In experiments on As2Te3 (monoclinic, C2/m), the band gap is 1.0 eV (0 K).
Q: What does G0W0 with spin-orbit coupling give for As2Te3 (space group R3c)?
A: The calculated band gap is 1.50 eV.

Q: What does r²SCAN+rVV10 give for ClH2NRb2 (space group Pnma, orthorhombic)?
A: The calculated band gap is 2.99 eV.

Q: What does HSE06 give for GeN4Zr2 (space group Pmma, orthorhombic)?
A: The calculated band gap is 0.00 eV.

Task: estimate the HSE06 result for BaFe2S4 (space group I422).
Answer: calculated band gap 2.44 eV